First-principles data

PBEsol gives In4NAs3 in Amm2 ((001) plane strained biaxially by -2.25%, remaining dimensions unchanged) a wavenumber of the lowest-lying optical phonon at the Brillouin zone centre (negative if imaginary) of 28.02 1/cm.

r²SCAN predicts that the Zr-Ag-Ga compound Zr4AgGa in I422 (uniaxial strain ε = -1.6% along [100]) has a wavenumber of the lowest-lying optical phonon at the Brillouin zone centre (negative if imaginary) of 97.86 1/cm.

MACE-MPA-0+D3(BJ) (machine-learned potential) predicts that In2Al5As6Sb in R3m (-1.5% biaxial strain in the (0001) plane) has a wavenumber of the lowest-lying optical phonon at the Brillouin zone centre (negative if imaginary) of 26.31 1/cm.

r²SCAN gives Cr3Si-type V3Pt (uniaxially strained by +1.5% along [110], zero transverse strain) a wavenumber of the lowest-lying optical phonon at the Brillouin zone centre (negative if imaginary) of 88.42 1/cm.